DFT results

- orthorhombic VMoNb2S8 (Pmm2), neutral S-site vacancy (v_S) (next to 2 Mo and 1 Nb), supercell size: 24 atoms: HSE06+D3(BJ) net spin moment of the cell 4.223 μB, largest spin moment on one atom 1.425 μB
- Cu2PSe4 (I-42m), I substituting for Se, 1 in 20: r²SCAN substitution energy 0.10 eV
- orthorhombic Lu2Te3 (lutetium(III) telluride) (Fddd), (010) surface, 11.9 Å thick: WC (remark: doubtful: it includes the strain energy of another functional's geometry) surface energy 0.47 J/m²
- cubic InRhRuHf (F-43m), Ga atom occupying an In lattice site (Ga_In), 1/8 substitution: HSE substitution energy -0.55 eV
- tetragonal PbGe3 (P-4m2), neutral Pb interstitial (Pb_i), 32-atom supercell, Ge-rich conditions: GGA-PBEsol (remark: doubtful: the cells may differ in a second way, such as a distortion that only some of them made, so their differences needn't come from the stated change) formation energy 0.79 eV
- Al2IrSc, (001) film, ≈14-Å-thick layer with the outermost Al substituted by Ga, indices in the ordered crystal's lattice basis: GGA-PBEsol density of states within about 0.2 eV of the Fermi level 0.548 states/eV per atom
- Ca2Ag (I4/mmm): GGA-PBEsol formation energy -0.21 eV per atom
- cubic MoVNb2 (F-43m), neutral antisite vanadium on the Nb sublattice (next to 4 Mo and 4 Nb), supercell size: 32 atoms: r²SCAN mean outward shift of the defect site's first shell of neighbours -0.045 Å, largest shift of a host atom 0.048 Å
- orthorhombic ordered ZnSe0.25Te0.75 (Pmm2), Ga atom occupying a Zn lattice site (Ga_Zn) (next to 4 Te), 1/16 substitution: optPBE-vdW calculated widest gap near the Fermi level 0.848 eV, calculated gap between filled and empty levels 0.000 eV
- monoclinic Ni2NbTe2Se (P21/m), sheet, 1L: r2SCAN+D3(BJ) mean distance to the nearest neighbour 2.484 Å, height between the outermost atoms 3.822 Å, lattice constant a 3.534 Å, lattice constant b 10.72 Å
- orthorhombic PdSr3Ca (Fmm2): DFT-LDA volume 37.9 Å³ per atom
- tetragonal TiZr2GeO8 (I-4), Ga atom occupying a Ge lattice site (Ga_Ge), 1/4 substitution: GGA-PBEsol substitution energy 1.75 eV
- CuClI (P-1), (100) surface, 12.1 Å film: r²SCAN density of states within about 0.2 eV of the Fermi level 0.946 states/eV per atom
- tetragonal Al4RhRu3 (I4/mmm), (100) surface, 8.4 Å thick: PET-OMAD-S (machine-learned potential) surface energy 2.36 J/m²
- orthorhombic GaInBAs3 (Imm2), Sn atom occupying an In lattice site (Sn_In), 1/5 substitution: GGA-PBEsol calculated gap between filled and empty levels 0.000 eV
- orthorhombic VTiZr3N5 (Imm2): DFT-LDA (remark: not the ground state) density of states within about 0.2 eV of the Fermi level 0.538 states/eV per atom, spin polarisation near the Fermi level 22.91 %, largest spin moment on one atom 1.064 μB
- rhombohedral AlGa3In2N6 (R3), C atom occupying a N lattice site (C_N) (site 4 of 4), 1/12 substitution: HSE calculated widest gap near the Fermi level 0.936 eV, calculated gap between filled and empty levels 0.759 eV, net spin moment of the cell 1 μB, largest spin moment on one atom 0.304 μB
- monoclinic InAgRbCl6 (C2): r2SCAN+D3(BJ)-ATM density of states within about 0.2 eV of the Fermi level 0.602 states/eV per atom
- Rh5Ge2Si (Pbam), (100) surface, 13.4 Å film: r²SCAN calculated band gap 0.00 eV
- orthorhombic CdReMn2Ge2 (Cccm): optB86b-vdW density of states within about 0.4 eV of the Fermi level 0.831 states/eV per atom, spin polarisation near the Fermi level -9.81 %, largest spin moment on one atom 2.895 μB
- trigonal Sn3ZrS7Se (P3m1), neutral Li interstitial (Li_i), supercell size: 36 atoms: r2SCAN+D3(BJ) largest shift of a host atom 0.242 Å
- monoclinic AlGa3BAs5 (Cm), (010) surface, 7.7 Å thick: sX-LDA electron affinity 4.31 eV
- rhombohedral Cu6Pt (R-3m): r²SCAN formation energy -0.05 eV per atom
- rhombohedral Ta3C2 (R-3m), (11-20) surface, 7.8 Å thick: GGA-PBEsol work function 3.77 eV
- monoclinic ordered In0.5Ga0.125Al0.375N (Cm): r2SCAN+D4 calculated widest gap near the Fermi level 1.222 eV, calculated gap between filled and empty levels 1.222 eV
- rhombohedral NiCo2Ta (R-3m): GGA-PBEsol lattice constant a 5.112 Å, lattice constant c 18.52 Å, density 12.74 g/cm³, mean distance to the nearest neighbour 2.461 Å, shortest distance between two atoms 2.415 Å
- NiNbP2 (P63/mmc), (10-10) surface, 11.6 Å film: r2SCAN+rVV10 work function 5.02 eV
- rhombohedral CaSrNI (R-3m), (11-20) surface, 9.6 Å thick: GGA-PBEsol electron affinity 2.26 eV
- WTe2 (Pmn21), sheet, 2 layers: rev-vdW-DF2 density of states within about 0.2 eV of the Fermi level 0.184 states/eV per atom
- tetragonal Sn2GaAu7Sb2 (I4/mmm), neutral antisite Sn on the Au sublattice (Sn_Au) (6-fold site), supercell size: 24 atoms: r2SCAN+SOC density of states within about 0.4 eV of the Fermi level 0.413 states/eV per atom
- trigonal ZrMgSb2 (P-3m1), Ag atom occupying a Mg lattice site (Ag_Mg), 1/9 substitution: vdW-DF-cx (remark: doubtful: it includes the strain energy of another functional's geometry) substitution energy 0.98 eV
- fergusonite LuNbO4 (C2/c), Se substituting for O (3-fold site), 1 in 16: HISS calculated widest gap near the Fermi level 3.998 eV, calculated gap between filled and empty levels 3.998 eV